compound  symmetry  observed  method  remark  result
cadmium(II) iodide (CdI2)  R-3m  CdI2 (phase not stated): refractive index = 2.7 (at 600 nm)  r²SCAN+rVV10 shifted to the HSE06 gap  -  ordinary refractive index at 589 nm 2.35; RI at 589 nm (along c) 2.32
diamminenickel(II) chloride (Ni(NH3)2Cl2)  C2/m  -  HSE06  -  maximum absolute local magnetic moment on Ni (atomic-sphere integration) 1.66 μB
Rb2GdYTe4  P-3m1  -  r²SCAN+rVV10  -  ⟨V_Bader⟩(Rb) 29.5 Å³; ⟨V_Bader⟩(Gd) 19.0 Å³; ⟨V_Bader⟩(Y) 16.7 Å³; ⟨V_Bader⟩(Te) 49.9 Å³
NaHgInCl6  P-31c  -  r²SCAN+rVV10  -  magnitude of C_Q(In) 3.86 MHz; highest In NQR frequency 0.644 MHz; V_zz at the Cl nucleus -11.7 ×10²¹ V/m²; Cl-site field-gradient asymmetry parameter 0.46; magnitude of C_Q(Cl) 23.2 MHz; highest Cl NQR frequency 12.0 MHz
SrLa3Sb3  P213  -  r²SCAN+rVV10  -  nearest-neighbour La–Sb distance 3.22 angstrom; nearest-neighbour Sr–Sb distance 3.27 angstrom
Sc3SiC  P4/mbm  -  r2SCAN  -  unscreened plasma energy of the conduction electrons 2.98 eV; minimum principal-axis bare plasma energy ħω_p,min 2.91 eV; energy of the lowest plasmon mode 15.53 eV; solar absorptance α_s (opaque) 55 %; light transmittance τ_v of a 10 nm layer 29 %; spectral extent of optical hyperbolicity 0.00 eV
Sc2In3  Fdd2  -  r2SCAN  metallic, and in good metals electrons carry most of the heat  B/G 2.03; longitudinal elastic wave velocity (v_l) 4.30 km s⁻¹; S-wave velocity V_S 2.34 km s⁻¹; average elastic wave velocity v_m 2.61 km s⁻¹; θ_Debye 274 K; minimum lattice thermal conductivity 0.62 W/m-K
NbPdZn2  P4/mmm  -  r2SCAN  -  spectral extent of optical hyperbolicity 0.00 eV; mean imaginary dielectric constant ε₂ due to interband transitions at wavelengths of 800 to 2500 nm 37
InCmS3  Pmc21  -  HSE06  -  calculated band gap 2.3 eV
ferberite (iron(II) tungstate)  -  -  r²SCAN+U  -  mean Bader charge on iron atoms 1.57 e; mean Bader charge on tungsten atoms 3.17 e; mean Bader charge on oxygen atoms -1.18 e
Na5AcO4  C2/m  -  HSE06  -  calculated band gap 3.5 eV
Hf2Sb  I4/mmm  -  r2SCAN  -  V_zz at the Hf nucleus -6.98 ×10²¹ V/m²; Hf-site field-gradient asymmetry parameter 0.00; magnitude of C_Q(Hf) 569 MHz; highest Hf NQR frequency 122 MHz; V_zz at the Sb nucleus 11.0 ×10²¹ V/m²; Sb-site field-gradient asymmetry parameter 0.00